1. Re2Al [I4/mmm, #139], disorder due to antisite defects, S_LRO = 0.74, versus 1 for the ordered crystal and 0 for random site occupancy: PBEsol (remark: a cell changed shape, which a film might not allow) shortest distance from Al to the nearest Al 2.64 Å, shortest distance from Al to the nearest Re 2.52 Å, shortest distance from Re to the nearest Re 2.54 Å
2. the aqueous conversion of [Co(H2PO4)(H2O)5]⁺ (octahedral, quartet, ligand bound by 1 phosphoryl O, protonated at phosphoryl O ×2) to [Co(H2PO4)(H2O)4]⁺ (trigonal bipyramidal, quartet, ligand bound by 1 phosphoryl O, protonated at phosphoryl O ×2), balanced by liquid water; ligand, in any protonation state: phosphate: PBE0-D3(BJ)/SMD//B3LYP-D4 with no outer waters (remark: not checked against measurements) standard Gibbs energy change at 25 °C 17.7 kJ/mol